DFT results

* magnesium cadmium zinc oxide Mg3Cd2Zn2O7 (Cm, #8), neutral cadmium on the zinc site (site 2 of 2), 42-atom cell, from the pure elements: BLYP (remark: doubtful: it includes the strain energy of another functional's geometry) defect formation energy 1.53 eV
* barium gallium aluminum sulfide BaGaAlS4 (P4/nbm, #125), neutral gallium self-interstitial, 28-atom cell, from the pure elements: DFT (PBEsol) defect formation energy 1.79 eV
* Ga4PAs2Sb (Pm, #6), neutral antimony vacancy defect, 32-atom cell, from the pure elements: HSE06 hybrid DFT (remark: doubtful: it includes the strain energy of another functional's geometry) defect formation energy 2.58 eV
* Sc3CoAu2 intermetallic (P4/mmm, #123), neutral gold on the scandium site (14-fold site), 24-atom cell, from the pure elements: r2SCAN meta-GGA defect formation energy 0.97 eV
* VTa3NbC5 (R3m), neutral V-on-Nb antisite, 40-atom cell, from the pure elements: HSE06 hybrid DFT (remark: doubtful: it includes the strain energy of another functional's geometry) defect formation energy 0.59 eV
* LaPdCuZn (R3m), neutral Cu-on-Pd antisite, 32-atom cell, from the pure elements: PET-OMat-S (machine-learned potential) defect formation energy 1.06 eV
* MgScRhPt intermetallic (F-43m, #216), neutral platinum vacancy defect, 32-atom cell, from the pure elements: HSE06 hybrid DFT (remark: doubtful: it includes the strain energy of another functional's geometry) defect formation energy 2.80 eV
* ScZrRuGa intermetallic (P4mm, #99), neutral interstitial oxygen atom, 32-atom cell, from the pure elements: optPBE-vdW (remark: doubtful: it includes the strain energy of another functional's geometry) defect formation energy -3.34 eV
* Sc2NiAg intermetallic (P4/mmm, #123), neutral silver on the scandium site, 32-atom cell, from the pure elements: HSE06 hybrid DFT (remark: doubtful: it includes the strain energy of another functional's geometry) defect formation energy 0.50 eV
* TaPd14Cu (P4/mmm), neutral Cu-on-Pd antisite (site 3 of 5), 32-atom cell, from the pure elements: DFT (PBEsol) defect formation energy 0.04 eV
* lithium rhodium selenide LiRhSe2 (P-3m1, #164), neutral rhodium self-interstitial, 36-atom cell, from the pure elements: DFT (PBEsol) defect formation energy 2.10 eV
* ThP2S6 (P4_2/m, #84), neutral phosphorus vacancy defect, 36-atom cell, from the pure elements: HSE06 hybrid DFT defect formation energy 3.35 eV
* TiW6 intermetallic (R-3m, #166), neutral titanium vacancy defect, 28-atom cell, Ti-rich: PET-OMAD-S (machine-learned potential) defect formation energy 4.06 eV
* HfPt2Ag intermetallic (P4/mmm, #123), neutral platinum on the hafnium site, 32-atom cell, from the pure elements: r2SCAN meta-GGA defect formation energy 2.96 eV
* Li2BF5 (I4_1/amd, #141), neutral fluorine vacancy defect (4-fold site), 32-atom cell, from the pure elements: LAK (remark: doubtful: it includes the strain energy of another functional's geometry) defect formation energy 7.44 eV
* NbAuAl2 (P4/mmm), neutral Al-on-Nb antisite, 32-atom cell, from the pure elements: WC (remark: doubtful: it includes the strain energy of another functional's geometry) defect formation energy 1.79 eV